## reactant complex (RC) of the silylation RuF5(g) + SiH4(g) → Ru(SiH3)F4(g) + HF(g), quartet
ωB97X-D3(BJ) results
distance between the Ru and F atoms whose bond is broken in the reaction: 1.83 angstrom
bond order (Mayer) of the Ru–F bond broken on going from reactants to products: 0.88
distance between the H and Si atoms whose bond is broken in the reaction: 1.55 angstrom
bond order (Mayer) of the H–Si bond broken on going from reactants to products: 0.57
Ru–Si distance (bond formed in the reaction): 3.02 angstrom
Ru-Si MBO (bond formed on reaction): 0.22

## amorphous InZnO_x (In/Zn = 1/2), O atom (bonded to 2 In and 2 Zn; 3.23 Å from the defect) at an O vacancy holding one H (charge +1; as H on metal; the missing O was bonded to 4 In; nearest metals In at 1.9 Å, In at 2.2 Å, In at 2.5 Å, Zn at 2.9 Å and In at 2.9 Å)
r²SCAN results
remark: not checked against measurements; a learned potential made the glass; without the cell's charged background, about 0.2 eV higher per unit of positive charge; with the core hole its sign may differ
initial-state O 1s core-level binding energy shift relative to the O average in the defect-free film: 0.42 eV
initial-state chemical shift of the O 1s XPS binding energy from the same atom's defect-free value: 0.19 eV

## bare (0001) β-Si3N4, surface N atom (bonded to N and 2 Si; 1.9 Å below the adsorbate-free surface's top heavy atom) beside adsorbed atomic O, coverage 0.67 per nm²
PBEsol ΔSCF on r²SCAN+rVV10 geometries results
remark: its lab check passed, but had no case like this; the surface is metastable, as it has a lower form; a bond of the surface opens
N 1s XPS binding energy referred to the vacuum level of the surface before adsorption and calibrated to a single measured peak: 403.75 eV
binding energy offset of the nitrogen 1s photoemission peak from the substrate's own peak: 0.94 eV

## gas-phase dissociative ionization e⁻ + TiCpMe → TiCp⁺ + CH3 + 2 e⁻
ωB97M-V//ωB97X-D3(BJ) results
remark: not checked against measurements
reaction threshold energy from thermochemistry at 0 K: 8.46 eV